Simulation summary

AcIClF (R3m, #160) | r2SCAN+rVV10 | volume: 29.3 Å³/atom
Na2CdInO4 (P2/m) | DFT-r2SCAN | formation energy: -1.50 eV/atom
BaGaAsO (P63mc, #186) | DFT-r2SCAN | mean Bader basin volume (Ba): 26.2 Å³ | mean Bader basin volume (Ga): 15.9 Å³ | mean Bader basin volume (As): 33.2 Å³ | mean Bader basin volume (O): 16.9 Å³
Sc2RhSn6 (Cmmm, #65) | DFT-r2SCAN | bulk modulus: 74 GPa